Relaxed structures from a DFT study of these cases:
- an S vacancy with added 2 H near the interface of amorphous SiO2 on monolayer MoS2
- an S vacancy near the interface of amorphous SiO2 on monolayer MoS2

They can include metastable forms and reference structures, such as a clean host or a free molecule. Learned potentials proposed many of the starting structures, and made any amorphous part.

A periodic cell (H10Mo16O86S31Si41, charge -2), relaxed in r2SCAN+rVV10:
184
Lattice="12.6898 0 0 0 10.9897 0 0 0 22.2049" pbc="T T T"
S 0.86 0.079 1.434
S 4.032 0.087 1.428
S 2.448 2.886 1.433
S 5.652 2.877 1.439
S 0.808 5.631 1.423
S 4.087 5.618 1.406
S 7.215 0.136 1.473
S 10.38 0.133 1.482
S 8.802 2.882 1.484
S 11.952 2.885 1.45
S 7.23 5.618 1.484
S 10.388 5.618 1.504
S 2.45 8.333 1.469
S 5.644 8.368 1.459
S 8.804 8.381 1.486
S 11.939 8.358 1.481
Mo 0.87 1.913 2.943
Mo 4.042 1.931 2.935
Mo 7.206 1.969 3.027
Mo 10.392 1.974 3.027
Mo 5.627 4.694 3.008
Mo 8.801 4.701 3.05
Mo 11.982 4.698 3.034
Mo 2.45 4.767 2.961
Mo 0.849 7.428 3.017
Mo 4.05 7.423 2.997
Mo 7.221 7.454 3.031
Mo 10.376 7.458 3.049
Mo 2.45 10.171 2.994
Mo 5.615 10.203 3.007
Mo 8.789 10.204 3.038
Mo 11.979 10.19 3.021
H 2.441 2.082 3.927
H 2.472 3.622 4.192
S 4.016 0.157 4.545
S 0.89 0.141 4.561
S 7.188 0.136 4.578
S 10.394 0.129 4.56
S 5.542 2.861 4.56
S 8.798 2.87 4.602
S 12.064 2.851 4.565
S 0.889 5.594 4.576
S 4.029 5.591 4.554
S 7.197 5.616 4.583
S 10.4 5.616 4.595
S 2.457 8.346 4.551
S 5.609 8.363 4.556
S 8.784 8.374 4.598
S 11.981 8.365 4.594
H 10.958 0.971 6.48
H 4.925 9.004 6.576
H 10.968 6.36 6.734
O 11.042 1.194 7.419
O 4.621 9.376 7.419
O 10.908 3.896 7.714
O 10.97 6.542 7.691
H 10.236 8.212 7.723
O 9.688 9.015 7.766
O 0.602 2.686 7.92
O 7.207 9.83 8.041
Si 11.657 2.509 8.069
Si 5.653 10.034 8.449
Si 10.783 5.225 8.625
O 5.264 0.603 8.685
Si 8.425 9.022 8.745
O 3.092 2.131 8.876
Si 1.531 2.319 9.201
O 7.961 7.522 9.171
O 9.311 5.258 9.315
Si 4.548 1.773 9.506
O 5.51 3.063 9.492
O 6.582 5.36 9.536
O 11.42 2.266 9.69
O 11.964 5.189 9.74
O 0.94 0.908 9.812
Si 8.003 6.071 9.832
O 5.517 9.309 9.894
O 8.761 9.758 10.154
O 1.294 3.481 10.335
Si 5.513 4.442 10.319
O 4.013 5.03 10.314
Si 12.147 1.059 10.481
O 1.636 6.066 10.464
O 11.216 10.729 10.463
Si 0.55 4.88 10.67
O 3.752 7.559 10.731
O 4.386 1.454 11.094
Si 3.124 6.135 11.073
Si 4.543 8.89 11.08
Si 9.708 10.658 11.055
O 9.102 1.185 11.151
O 3.436 10.04 11.362
O 8.071 6.034 11.46
O 5.851 4.306 11.912
O 12.443 1.447 12.038
O 10.527 5.958 12.014
Si 3.736 0.433 12.152
O 9.127 3.622 12.207
O 0.153 4.965 12.265
O 6.971 2.08 12.432
Si 8.597 2.098 12.386
Si 9.121 5.247 12.386
O 5.472 8.695 12.404
O 0.735 10.035 12.543
O 9.743 10.059 12.577
O 2.37 1.087 12.706
O 3.085 5.909 12.694
O 12.514 7.576 12.771
Si 0.835 0.629 12.913
Si 11.867 6.099 12.901
Si 6.054 3.236 13.095
O 4.778 0.041 13.342
Si 0.678 8.732 13.492
O 7.312 10.3 13.538
Si 5.794 9.781 13.565
O 9.066 1.304 13.744
O 4.653 2.729 13.744
O 2.192 8.176 13.738
Si 8.864 10.669 13.805
O 8.863 5.547 13.945
Si 2.77 6.693 14.073
O 6.889 3.829 14.364
O 0.446 0.838 14.46
O 11.411 5.947 14.454
O 4.156 6.799 14.923
O 0.036 9.242 14.908
O 1.619 5.972 14.986
O 5.56 9.065 14.986
Si 9.911 6 15.084
O 9.352 10.056 15.201
Si 4.067 2.795 15.262
O 2.826 3.797 15.28
O 9.344 7.443 15.541
Si 0.271 10.695 15.604
O 3.571 1.347 15.769
Si 4.834 7.924 15.866
Si 6.78 3.614 15.969
Si 1.831 4.78 16.074
O 5.207 3.369 16.266
O 9.938 4.954 16.312
Si 9.25 8.87 16.291
O 11.764 0.204 16.521
O 7.61 2.298 16.453
O 0.525 3.915 16.54
O 1.637 10.648 16.459
O 3.674 8.645 16.731
O 7.385 4.868 16.805
O 5.94 7.346 16.919
Si 2.672 0.781 16.991
O 7.86 9.088 17.121
O 10.53 8.907 17.252
O 2.485 5.381 17.435
Si 8.862 4.881 17.524
O 9.612 1.074 17.635
O 1.87 1.978 17.708
Si 11.171 0.794 17.898
Si 8.376 2.069 17.88
Si 0.622 3.001 17.91
O 3.632 0.018 18.034
Si 6.679 8.354 17.986
O 11.972 2.166 18.241
Si 3.853 9.406 18.158
O 8.985 3.503 18.355
O 9.171 6.152 18.436
O 5.444 9.272 18.554
O 12.675 8.457 18.678
Si 11.163 9.041 18.737
H 6.749 0.839 18.879
O 7.377 1.549 19.028
Si 2.122 5.202 19.028
O 11.282 10.643 19.049
O 0.995 4.016 19.109
O 2.723 8.789 19.121
O 7.412 7.773 19.298
O 1.481 6.549 19.621
Si 1.294 8.153 19.615
Si 8.89 7.172 19.67
O 10.109 8.262 19.697
O 3.497 4.81 19.766
H 3.548 4.819 20.728
O 0.89 8.782 21.025
O 8.885 6.407 21.063
H 8.112 6.21 21.608
H 1.482 8.708 21.793

A periodic cell (H10Mo16O86S31Si41, charge -2), relaxed in r2SCAN+rVV10:
184
Lattice="12.6898 0 0 0 10.9897 0 0 0 22.2049" pbc="T T T"
S 0.87 0.085 1.428
S 4.037 0.089 1.419
S 2.451 2.878 1.418
S 5.679 2.903 1.408
S 11.927 2.915 1.421
S 7.212 0.123 1.462
S 10.394 0.12 1.47
S 8.805 2.892 1.451
S 0.857 5.622 1.474
S 4.045 5.609 1.458
S 7.229 5.642 1.467
S 10.396 5.642 1.487
S 2.453 8.35 1.503
S 5.624 8.36 1.474
S 8.809 8.383 1.481
S 11.97 8.353 1.498
Mo 0.817 1.961 2.929
Mo 4.095 1.969 2.918
Mo 7.22 1.97 2.999
Mo 10.384 1.975 3.001
Mo 2.454 4.677 2.997
Mo 5.649 4.705 2.999
Mo 8.805 4.722 3.026
Mo 11.965 4.709 3.025
Mo 0.864 7.43 3.047
Mo 4.045 7.426 3.025
Mo 7.223 7.464 3.03
Mo 10.385 7.466 3.049
Mo 2.459 10.213 3.019
Mo 5.611 10.208 3.01
Mo 8.794 10.207 3.027
Mo 11.996 10.197 3.023
H 1.714 3.063 3.992
H 3.212 3.112 3.977
S 10.398 0.136 4.547
S 4.01 0.214 4.548
S 5.613 2.868 4.542
S 7.195 0.143 4.564
S 0.908 0.201 4.562
S 8.799 2.881 4.57
S 11.994 2.861 4.552
S 0.899 5.568 4.596
S 4.026 5.568 4.574
S 7.21 5.623 4.576
S 10.394 5.624 4.588
S 2.463 8.367 4.577
S 5.617 8.372 4.569
S 8.791 8.384 4.593
S 11.984 8.377 4.607
H 10.951 0.968 6.475
H 4.908 9.007 6.581
H 10.983 6.367 6.73
O 11.033 1.198 7.413
O 4.613 9.366 7.432
O 10.906 3.899 7.708
O 10.967 6.547 7.687
H 10.231 8.213 7.717
O 9.683 9.016 7.761
O 0.596 2.685 7.912
O 7.202 9.831 8.038
Si 11.651 2.51 8.065
Si 5.649 10.035 8.45
Si 10.782 5.228 8.619
O 5.261 0.606 8.678
Si 8.42 9.023 8.741
O 3.088 2.132 8.867
Si 1.528 2.32 9.193
O 7.956 7.524 9.169
O 9.31 5.261 9.309
Si 4.543 1.774 9.499
O 5.506 3.064 9.486
O 6.581 5.359 9.53
O 11.416 2.267 9.685
O 11.963 5.192 9.734
O 0.937 0.911 9.807
Si 8.001 6.072 9.827
O 5.52 9.32 9.902
O 8.759 9.761 10.149
O 1.292 3.484 10.325
Si 5.512 4.442 10.313
O 4.012 5.032 10.31
Si 12.144 1.061 10.477
O 1.637 6.069 10.459
O 11.214 10.731 10.461
Si 0.55 4.883 10.662
O 3.756 7.56 10.725
O 9.1 1.186 11.148
O 4.379 1.454 11.086
Si 3.125 6.138 11.068
Si 4.542 8.892 11.082
Si 9.706 10.659 11.052
O 3.432 10.04 11.364
O 8.069 6.034 11.455
O 5.85 4.306 11.906
O 12.442 1.451 12.033
O 10.525 5.957 12.008
Si 3.733 0.435 12.149
O 9.125 3.622 12.205
O 0.153 4.967 12.258
O 6.97 2.08 12.429
Si 8.595 2.099 12.384
Si 9.119 5.248 12.382
O 5.467 8.695 12.409
O 0.731 10.038 12.54
O 9.739 10.059 12.573
O 2.367 1.089 12.705
O 3.085 5.914 12.689
O 12.511 7.578 12.765
Si 0.832 0.632 12.91
Si 11.866 6.1 12.895
Si 6.054 3.237 13.09
O 4.778 0.046 13.336
Si 0.675 8.734 13.487
O 7.31 10.298 13.541
Si 5.79 9.784 13.566
O 9.064 1.304 13.741
O 4.652 2.731 13.739
O 2.189 8.178 13.734
Si 8.863 10.668 13.803
O 8.862 5.551 13.94
Si 2.768 6.696 14.069
O 6.888 3.831 14.358
O 11.411 5.947 14.448
O 0.44 0.839 14.456
O 4.154 6.803 14.919
O 0.032 9.243 14.904
O 1.619 5.973 14.982
O 5.55 9.075 14.989
Si 9.911 6.001 15.079
O 9.354 10.056 15.198
Si 4.066 2.798 15.256
O 2.821 3.795 15.271
O 9.347 7.444 15.539
Si 0.27 10.696 15.6
O 3.574 1.349 15.766
Si 4.83 7.926 15.866
Si 6.778 3.619 15.964
Si 1.83 4.78 16.068
O 5.204 3.377 16.259
O 9.937 4.953 16.305
Si 9.252 8.87 16.29
O 7.605 2.302 16.45
O 1.64 10.649 16.45
O 11.766 0.203 16.523
O 0.523 3.917 16.536
O 3.669 8.641 16.735
O 7.384 4.873 16.799
O 5.939 7.349 16.915
Si 2.672 0.782 16.985
O 7.861 9.088 17.117
O 10.53 8.907 17.253
O 2.488 5.377 17.429
Si 8.861 4.884 17.517
O 9.611 1.081 17.626
O 1.867 1.978 17.701
Si 11.168 0.797 17.896
Si 8.374 2.074 17.876
Si 0.62 3.002 17.905
O 3.631 0.018 18.03
Si 6.679 8.356 17.982
O 11.97 2.168 18.239
Si 3.851 9.407 18.158
O 8.982 3.508 18.35
O 9.173 6.159 18.423
O 5.444 9.274 18.551
O 12.674 8.466 18.688
Si 11.16 9.045 18.739
H 6.747 0.843 18.874
O 7.378 1.549 19.024
Si 2.122 5.202 19.021
O 11.273 10.648 19.049
O 0.996 4.015 19.105
O 2.723 8.795 19.126
O 7.411 7.774 19.295
O 1.481 6.55 19.609
Si 1.296 8.154 19.618
Si 8.889 7.171 19.664
O 10.105 8.264 19.698
O 3.497 4.811 19.764
H 3.539 4.812 20.727
O 8.882 6.387 21.045
O 0.898 8.769 21.037
H 8.116 6.222 21.612
H 1.496 8.701 21.8

A periodic cell (H10Mo16O86S31Si41, charge -1, net moment 1 μB), relaxed in r2SCAN+rVV10:
184
Lattice="12.6898 0 0 0 10.9897 0 0 0 22.2049" pbc="T T T"
S 0.82 0.084 1.448
S 4.011 0.09 1.441
S 0.788 5.634 1.435
S 4.06 5.626 1.433
S 7.182 0.135 1.495
S 10.348 0.128 1.499
S 2.42 2.877 1.457
S 5.602 2.866 1.474
S 8.771 2.87 1.51
S 11.937 2.867 1.473
S 7.193 5.601 1.511
S 10.357 5.606 1.519
S 2.427 8.334 1.483
S 5.618 8.365 1.478
S 8.773 8.373 1.499
S 11.909 8.362 1.493
Mo 0.868 1.894 2.981
Mo 3.979 1.904 2.978
Mo 5.579 4.697 3.041
Mo 11.966 4.698 3.043
Mo 2.427 4.773 2.968
Mo 0.821 7.436 3.027
Mo 4.024 7.43 3.017
Mo 7.193 7.446 3.046
Mo 2.419 10.174 3.006
Mo 5.586 10.199 3.031
Mo 11.942 10.189 3.044
Mo 7.17 1.96 3.054
Mo 10.366 1.959 3.054
Mo 8.773 4.689 3.072
Mo 10.349 7.451 3.06
Mo 8.758 10.196 3.052
H 2.416 2.031 3.998
H 2.438 3.648 4.221
S 0.862 0.119 4.586
S 3.978 0.131 4.574
S 7.161 0.126 4.604
S 10.348 0.115 4.588
S 5.509 2.853 4.581
S 8.77 2.858 4.625
S 12.034 2.856 4.567
S 0.864 5.604 4.581
S 3.989 5.605 4.576
S 7.169 5.609 4.606
S 10.377 5.609 4.608
S 2.425 8.351 4.569
S 5.591 8.356 4.573
S 8.76 8.364 4.614
S 11.948 8.361 4.607
H 4.948 8.964 6.631
H 11.024 6.382 6.792
H 10.554 0.791 7.138
O 11.406 1.234 7.161
O 4.641 9.525 7.356
O 10.943 3.879 7.698
O 11.009 6.538 7.75
H 10.316 8.34 7.756
O 9.726 9.112 7.778
O 0.681 2.745 7.955
O 7.23 9.821 8.036
Si 11.748 2.522 8.05
Si 5.68 10.053 8.457
Si 10.808 5.192 8.647
O 5.33 0.616 8.757
Si 8.451 9.032 8.757
O 3.134 2.119 8.915
O 8.053 7.508 9.132
Si 1.578 2.317 9.244
O 9.324 5.21 9.306
O 5.538 3.099 9.488
O 6.601 5.397 9.524
Si 4.597 1.797 9.55
O 11.415 2.215 9.636
O 0.952 0.895 9.792
O 11.975 5.113 9.769
Si 8.041 6.066 9.822
O 5.526 9.24 9.849
O 8.754 9.761 10.172
Si 5.534 4.481 10.314
O 4.039 5.079 10.295
O 1.319 3.446 10.402
O 11.214 10.709 10.44
Si 12.157 1.033 10.46
O 1.635 6.039 10.469
Si 0.565 4.848 10.713
O 3.691 7.602 10.736
O 4.438 1.514 11.141
Si 3.124 6.151 11.07
Si 4.541 8.904 11.059
Si 9.717 10.656 11.069
O 9.122 1.188 11.152
O 3.482 10.105 11.307
O 8.107 6.042 11.447
O 5.866 4.336 11.906
O 12.444 1.434 12.013
O 10.554 5.965 12.022
Si 3.761 0.466 12.158
O 9.155 3.627 12.2
O 0.167 4.956 12.303
O 6.988 2.104 12.421
Si 8.613 2.109 12.385
Si 9.147 5.252 12.385
O 5.469 8.71 12.382
O 0.756 10.039 12.528
O 9.76 10.064 12.587
O 2.377 1.105 12.683
O 3.108 5.917 12.688
O 12.54 7.575 12.773
Si 0.846 0.634 12.896
Si 11.884 6.105 12.924
Si 6.064 3.256 13.083
O 4.774 0.037 13.358
Si 0.703 8.74 13.484
O 7.316 10.308 13.515
Si 5.8 9.781 13.556
O 9.071 1.311 13.743
O 4.663 2.74 13.727
O 2.22 8.193 13.725
Si 8.864 10.677 13.805
O 8.875 5.545 13.942
Si 2.781 6.704 14.063
O 0.458 0.846 14.442
O 6.886 3.85 14.358
O 11.411 5.971 14.474
O 1.607 5.987 14.95
O 4.152 6.8 14.937
O 0.059 9.25 14.898
O 5.585 9.049 14.97
Si 9.905 6.01 15.091
Si 4.063 2.811 15.238
O 2.828 3.819 15.247
O 9.34 10.064 15.203
O 9.316 7.446 15.543
Si 0.269 10.708 15.588
O 3.55 1.366 15.739
Si 4.838 7.933 15.865
Si 6.773 3.624 15.96
Si 1.815 4.791 16.032
O 5.2 3.372 16.257
O 9.928 4.971 16.327
Si 9.241 8.875 16.289
O 7.61 2.308 16.434
O 11.739 0.206 16.483
O 0.514 3.915 16.493
O 1.616 10.681 16.477
O 3.685 8.683 16.718
O 7.37 4.873 16.811
O 5.932 7.36 16.935
Si 2.667 0.811 16.976
O 7.86 9.105 17.129
O 10.529 8.898 17.241
O 2.455 5.395 17.398
Si 8.846 4.884 17.531
O 9.6 1.071 17.631
O 1.888 2.021 17.706
Si 11.163 0.795 17.867
Si 8.365 2.069 17.865
Si 0.608 3.016 17.869
O 3.644 0.06 18.016
Si 6.675 8.375 17.989
Si 3.86 9.447 18.142
O 11.97 2.165 18.203
O 8.964 3.501 18.358
O 9.146 6.139 18.47
O 5.448 9.307 18.554
O 12.68 8.457 18.671
Si 11.169 9.045 18.719
H 6.801 0.766 18.853
O 7.344 1.545 18.998
Si 2.105 5.205 18.993
O 11.292 10.648 19.023
O 0.962 4.037 19.073
O 2.724 8.847 19.11
O 7.409 7.796 19.304
O 1.544 6.576 19.595
Si 1.312 8.172 19.591
Si 8.888 7.198 19.671
O 10.117 8.273 19.692
O 3.427 4.828 19.836
H 3.738 3.922 19.862
O 0.899 8.771 21.02
O 8.876 6.506 21.11
H 8.074 6.154 21.514
H 1.515 8.697 21.765

A periodic cell (H10Mo16O86S31Si41, charge -1, net moment 1 μB), relaxed in r2SCAN+rVV10:
184
Lattice="12.6898 0 0 0 10.9897 0 0 0 22.2049" pbc="T T T"
S 3.955 0.035 1.488
S 7.129 0.034 1.504
S 10.31 0.018 1.497
S 2.369 2.777 1.484
S 5.584 2.797 1.464
S 8.724 2.782 1.492
S 11.858 2.8 1.454
S 0.806 5.522 1.493
S 3.993 5.545 1.476
S 7.166 5.544 1.493
S 10.333 5.526 1.515
S 11.896 8.243 1.52
S 2.387 8.264 1.547
S 5.555 8.285 1.512
S 8.738 8.284 1.512
S 0.789 10.96 1.468
Mo 0.731 1.819 2.99
Mo 3.997 1.921 2.999
Mo 7.14 1.875 3.049
Mo 10.308 1.865 3.042
Mo 2.443 4.607 3.014
Mo 5.578 4.624 3.032
Mo 8.739 4.61 3.056
Mo 11.915 4.591 3.054
Mo 0.796 7.329 3.076
Mo 3.981 7.347 3.067
Mo 7.156 7.368 3.059
Mo 10.315 7.352 3.074
Mo 2.368 10.12 3.067
Mo 5.536 10.127 3.057
Mo 8.719 10.107 3.058
Mo 11.9 10.084 3.056
H 3.106 3.188 4.028
H 1.697 2.379 4.252
S 0.784 0.049 4.605
S 7.127 0.046 4.611
S 10.305 0.025 4.591
S 3.933 0.125 4.589
S 5.544 2.8 4.601
S 8.731 2.777 4.61
S 11.917 2.765 4.579
S 0.846 5.453 4.61
S 3.984 5.5 4.612
S 7.151 5.529 4.606
S 10.328 5.51 4.613
S 2.386 8.271 4.62
S 5.559 8.283 4.604
S 8.726 8.28 4.625
S 11.905 8.257 4.634
H 4.946 8.983 6.636
H 11.51 6.556 6.92
O 11.102 1.354 7.142
O 4.641 9.543 7.364
H 10.869 0.48 7.47
O 10.989 3.945 7.673
H 10.284 8.375 7.707
O 11.025 6.623 7.753
O 9.762 9.19 7.804
O 0.644 2.7 7.918
Si 11.7 2.541 8.039
O 7.234 9.869 8.024
Si 5.684 10.089 8.452
Si 10.842 5.253 8.619
O 5.326 0.651 8.749
Si 8.457 9.091 8.748
O 3.119 2.133 8.878
O 8.065 7.561 9.102
Si 1.562 2.324 9.208
O 9.357 5.286 9.263
O 5.521 3.145 9.446
Si 4.585 1.839 9.523
O 6.634 5.424 9.488
O 11.414 2.243 9.635
O 0.945 0.911 9.792
O 11.998 5.149 9.752
Si 8.062 6.115 9.788
O 5.543 9.281 9.85
O 8.744 9.812 10.171
Si 5.553 4.523 10.278
O 4.069 5.146 10.267
O 1.322 3.471 10.354
O 1.656 6.066 10.449
O 11.212 10.745 10.436
Si 12.157 1.069 10.469
Si 0.585 4.876 10.691
O 3.685 7.661 10.733
O 9.135 1.234 11.149
O 4.427 1.579 11.119
Si 3.142 6.199 11.054
Si 4.548 8.956 11.055
Si 9.714 10.698 11.069
O 3.494 10.163 11.291
O 8.128 6.087 11.412
O 5.886 4.372 11.87
O 12.446 1.474 12.017
O 10.574 5.996 11.995
Si 3.768 0.524 12.142
O 9.16 3.672 12.189
O 0.187 4.985 12.282
O 6.996 2.142 12.408
Si 8.621 2.154 12.379
Si 9.16 5.298 12.361
O 5.469 8.759 12.384
O 0.766 10.078 12.517
O 9.757 10.105 12.586
O 2.381 1.151 12.678
O 3.127 5.954 12.67
O 12.56 7.608 12.749
Si 0.855 0.672 12.893
Si 11.904 6.137 12.9
Si 6.074 3.302 13.057
O 4.787 0.099 13.337
Si 0.716 8.774 13.467
O 7.319 10.348 13.529
Si 5.797 9.834 13.556
O 9.076 1.356 13.738
O 4.672 2.791 13.701
O 2.235 8.23 13.707
Si 8.868 10.722 13.808
O 8.885 5.608 13.914
Si 2.796 6.741 14.045
O 6.896 3.903 14.33
O 0.462 0.878 14.438
O 11.426 6.008 14.448
O 1.62 6.022 14.929
O 4.165 6.84 14.922
O 0.07 9.279 14.883
O 5.559 9.112 14.972
Si 9.92 6.058 15.066
Si 4.076 2.853 15.214
O 2.83 3.847 15.22
O 9.356 10.112 15.203
O 9.341 7.495 15.526
Si 0.289 10.733 15.58
O 3.577 1.404 15.72
Si 6.784 3.675 15.933
Si 4.839 7.972 15.86
Si 1.826 4.825 16.01
O 5.21 3.425 16.229
O 9.938 5.012 16.296
Si 9.257 8.917 16.284
O 7.62 2.358 16.405
O 1.651 10.703 16.444
O 11.772 0.227 16.493
O 0.524 3.953 16.478
O 3.681 8.693 16.731
O 7.383 4.922 16.785
O 5.947 7.401 16.914
Si 2.691 0.841 16.95
O 7.872 9.142 17.12
O 10.54 8.937 17.243
O 2.478 5.424 17.371
Si 8.86 4.929 17.503
O 9.618 1.122 17.592
O 1.897 2.045 17.674
Si 8.38 2.115 17.833
Si 11.175 0.835 17.86
Si 0.625 3.048 17.851
O 3.664 0.093 17.994
Si 6.686 8.409 17.977
Si 3.868 9.479 18.142
O 11.985 2.204 18.193
O 8.976 3.547 18.33
O 9.166 6.185 18.439
O 5.458 9.336 18.547
O -0.001 8.519 18.688
Si 11.171 9.09 18.724
H 6.823 0.803 18.823
O 7.363 1.585 18.966
Si 2.128 5.242 18.967
O 11.277 10.696 19.026
O 0.994 4.065 19.054
O 2.729 8.904 19.124
O 7.418 7.823 19.291
O 1.556 6.614 19.553
Si 1.323 8.209 19.596
Si 8.898 7.226 19.656
O 10.121 8.308 19.691
O 3.453 4.881 19.811
H 3.753 3.972 19.871
O 0.916 8.764 21.043
O 8.887 6.508 21.083
H 8.085 6.166 21.492
H 1.525 8.663 21.791

A periodic cell (H10Mo16O86S31Si41), relaxed in r2SCAN+rVV10:
184
Lattice="12.6898 0 0 0 10.9897 0 0 0 22.2049" pbc="T T T"
S 4.016 10.925 1.444
S 0.818 0.05 1.534
S 10.349 0.009 1.539
S 2.408 2.75 1.482
S 5.6 2.736 1.482
S 8.771 2.734 1.532
S 11.958 2.727 1.534
S 0.772 5.544 1.45
S 3.995 5.479 1.478
S 7.152 5.465 1.531
S 10.318 5.503 1.516
S 2.416 8.227 1.522
S 5.592 8.208 1.506
S 8.752 8.251 1.528
S 11.901 8.278 1.528
S 7.182 10.981 1.517
Mo 3.988 1.723 2.98
Mo 2.306 4.62 2.99
Mo 11.926 4.606 3.046
Mo 2.431 10.075 3.045
Mo 7.162 1.821 3.07
Mo 10.359 1.836 3.098
Mo 0.906 1.882 3.098
Mo 5.541 4.543 3.067
Mo 8.749 4.564 3.082
Mo 0.802 7.338 3.06
Mo 3.992 7.292 3.055
Mo 7.169 7.306 3.072
Mo 10.33 7.334 3.081
Mo 5.582 10.048 3.055
Mo 8.754 10.069 3.087
Mo 11.939 10.099 3.096
H 2.68 1.941 4.13
H 1.838 3.376 4.137
S 0.876 0.041 4.632
S 5.497 2.695 4.59
S 8.747 2.738 4.644
S 11.983 2.786 4.612
S 3.915 5.429 4.589
S 0.796 5.513 4.614
S 7.138 5.465 4.625
S 10.337 5.491 4.624
S 2.412 8.242 4.607
S 5.575 8.207 4.608
S 8.741 8.231 4.641
S 11.925 8.253 4.639
S 3.997 10.97 4.601
S 7.153 10.981 4.629
S 10.335 10.988 4.639
H 4.886 8.807 6.819
O 11.201 1.369 7.117
H 11.826 6.714 7.235
O 4.636 9.577 7.341
H 10.788 0.581 7.484
O 10.995 3.975 7.669
H 10.259 8.375 7.711
O 11.043 6.656 7.793
O 9.723 9.184 7.759
O 0.662 2.761 7.928
Si 11.721 2.579 8.046
O 7.218 9.881 8.011
Si 5.674 10.109 8.456
Si 10.845 5.27 8.641
O 5.306 0.67 8.715
Si 8.44 9.1 8.741
O 3.12 2.158 8.875
O 8.043 7.573 9.095
Si 1.567 2.349 9.222
O 9.346 5.311 9.235
O 5.527 3.152 9.444
Si 4.584 1.853 9.522
O 6.628 5.434 9.484
O 11.404 2.254 9.622
O 0.936 0.929 9.769
O 12.002 5.137 9.763
Si 8.053 6.129 9.788
O 5.539 9.298 9.846
O 8.744 9.826 10.151
Si 5.55 4.531 10.28
O 4.063 5.149 10.255
O 1.326 3.475 10.383
O 1.653 6.072 10.443
O 11.204 10.758 10.418
Si 12.152 1.079 10.459
Si 0.589 4.883 10.714
O 3.689 7.667 10.701
Si 3.143 6.208 11.043
O 9.125 1.244 11.139
O 4.429 1.575 11.111
Si 4.54 8.962 11.052
Si 9.708 10.71 11.061
O 3.484 10.167 11.283
O 8.132 6.095 11.408
O 5.88 4.384 11.869
O 12.441 1.486 12.003
O 10.575 5.997 11.997
Si 3.76 0.527 12.138
O 9.155 3.679 12.182
O 0.191 5.002 12.299
O 6.989 2.155 12.406
Si 8.613 2.162 12.375
Si 9.159 5.304 12.364
O 5.459 8.762 12.377
O 0.755 10.092 12.509
O 9.75 10.112 12.573
O 2.374 1.163 12.663
O 3.133 5.972 12.658
O 12.548 7.623 12.749
Si 0.848 0.685 12.886
Si 11.898 6.152 12.911
Si 6.068 3.314 13.059
O 4.777 0.102 13.332
Si 0.709 8.789 13.462
Si 5.791 9.839 13.549
O 7.312 10.353 13.514
O 9.07 1.36 13.73
O 4.665 2.801 13.7
O 2.23 8.245 13.691
Si 8.861 10.727 13.798
O 8.879 5.612 13.915
Si 2.788 6.756 14.032
O 6.886 3.918 14.332
O 0.458 0.894 14.431
O 11.416 6.025 14.457
O 1.603 6.034 14.9
O 4.149 6.851 14.92
O 0.07 9.295 14.88
O 5.556 9.118 14.965
Si 9.908 6.067 15.071
Si 4.066 2.867 15.212
O 2.824 3.867 15.217
O 9.347 10.116 15.193
O 9.32 7.499 15.532
Si 0.279 10.75 15.574
O 3.564 1.419 15.719
Si 6.773 3.689 15.934
Si 4.825 7.984 15.853
Si 1.806 4.843 15.988
O 5.198 3.439 16.232
O 9.927 5.023 16.304
Si 9.24 8.927 16.277
O 7.608 2.37 16.404
O 11.752 0.237 16.481
O 0.51 3.965 16.46
O 1.631 10.729 16.454
O 3.67 8.716 16.72
O 7.37 4.933 16.793
O 5.928 7.413 16.914
Si 2.677 0.864 16.952
O 7.857 9.158 17.115
O 10.522 8.944 17.243
O 2.445 5.464 17.349
Si 8.847 4.935 17.508
O 9.606 1.133 17.593
O 1.895 2.076 17.676
Si 11.165 0.85 17.848
Si 8.366 2.123 17.829
Si 0.613 3.07 17.837
O 3.648 0.112 17.998
Si 6.67 8.426 17.968
Si 3.856 9.498 18.131
O 11.978 2.217 18.184
O 8.959 3.553 18.338
O 9.154 6.182 18.461
O 5.443 9.352 18.545
O 12.67 8.524 18.698
Si 11.156 9.107 18.719
H 6.777 0.83 18.778
Si 2.108 5.272 18.942
O 7.346 1.583 18.96
O 0.969 4.1 19.036
O 11.271 10.711 19.019
O 2.718 8.914 19.117
O 7.404 7.838 19.283
H 3.941 4.119 19.517
O 1.543 6.626 19.582
Si 8.886 7.25 19.648
Si 1.313 8.224 19.588
O 10.108 8.33 19.699
O 3.445 4.9 19.772
O 0.925 8.792 21.046
O 8.854 6.567 21.104
H 8.073 6.078 21.379
H 1.585 8.716 21.747
